At the r2SCAN level, neutral V_{As} (4-fold site) in As3Cd4Cs (No. 166) (32-atom supercell, elemental reference states) shows a formation energy of 1.69 eV.
At the PBE level, the (100) facet of AgF2Li (No. 31) (slab thickness = 9.4 Å) shows an ionization energy of 5.99 eV.
According to HSE06, AsB2Sb (No. 160) has a calculated band gap of 1.29 eV.
According to PBE, the (110) surface of NiZnSb (F-43m) (4.1 Å film) has a work function of 4.27 eV.
When PtAs2 (Pa-3) is measured, the band gap is 0.55 eV. At the HSE06 level, PtAs2 (Pa-3) shows a calculated band gap of 0.72 eV.
According to r2SCAN, neutral V_{O} in manganese monoxide (No. 166) (28-atom supercell) has a net spin moment of the cell of 0.000 μB and a largest spin moment on one atom of 4.449 μB.
At the r2SCAN level, the (11-20) facet of silicon-XII (film thickness: 7.0 Å, termination: H) shows a surface energy relative to the bulk and H2 molecules of 0.055 J/m².
At the LDA level, Zn_{Si} (next to 4 Si and 4 Zr) in C49 zirconium disilicide (+1.2% biaxial strain in the (001) plane, 1/20 doping) (remark: doubtful: it includes the strain energy of another functional's geometry) shows a substitution energy of 0.37 eV.
At the r2SCAN level, the (110) facet of HfW (No. 221) (slab thickness = 7.0 Å) (remark: doubtful: it includes the strain energy of another functional's geometry) shows a surface energy of 2.32 J/m2.
According to WC, Na2LiF3 (P-3m1) has a volume of 11.1 Å³/atom.
According to HSEsol, an atomically thin sheet of MoSeTe (No. 186) (2-layer slab) has a calculated band gap of 1.15 eV.
At the PBE level, Al_{Ge} in GeNi4Si3 (No. 146) (1 in every 4 substituted) shows a density of states within about 0.4 eV of the Fermi level of 0.368 states/eV per atom.